Simulation summary

[r2SCAN meta-GGA] orthorhombic Ba2Y2CuPtO8 (Pnma, orthorhombic): E(VB) − E(VB−1) in the spin channel of the valence-band maximum = 0.00 eV
[r2SCAN+U] tetragonal ZnMnSnO4 (P4_122, tetragonal): E(VB) − E(VB−1) in the spin channel of the valence-band maximum = 0.00 eV
[r2SCAN+U] monoclinic MgMnSi2O6 (C2/c, monoclinic): E(VB) − E(VB−1) in the spin channel of the valence-band maximum = 0.03 eV
[r2SCAN meta-GGA] monoclinic Ca5Cu6O12 (P2/c, monoclinic): E(VB) − E(VB−1) in the spin channel of the valence-band maximum = 0.00 eV
[r2SCAN+U] Bi4CoFe3O12 (P1): E(VB) − E(VB−1) in the spin channel of the valence-band maximum = 0.01 eV
[r2SCAN+U+rVV10] rhombohedral CaMn3Cl8 (R-3m, rhombohedral): E(VB) − E(VB−1) in the spin channel of the valence-band maximum = 0.00 eV
[r2SCAN meta-GGA] orthorhombic CoGe (Pnma, orthorhombic): E(VB) − E(VB−1) in the spin channel of the valence-band maximum = 0.54 eV
[r2SCAN meta-GGA] Ca3Mn3N5 (P-1): E(VB) − E(VB−1) in the spin channel of the valence-band maximum = 0.01 eV
[r2SCAN meta-GGA] orthorhombic Tm2Cu2O5 (Pna2_1, orthorhombic): E(VB) − E(VB−1) in the spin channel of the valence-band maximum = 0.00 eV
[r2SCAN meta-GGA] rhombohedral Na3LiPu3S8 (R-3m, rhombohedral): E(VB) − E(VB−1) in the spin channel of the valence-band maximum = 0.09 eV
[r2SCAN+rVV10] monoclinic Rb2PuI2Br4 (C2/m, monoclinic): E(VB) − E(VB−1) in the spin channel of the valence-band maximum = 0.16 eV
[r2SCAN+U] monoclinic LiCeIn2Cl6 (C2/m, monoclinic): E(VB) − E(VB−1) in the spin channel of the valence-band maximum = 0.90 eV, absolute energy difference between the majority- and minority-spin VBMs = 0.92 eV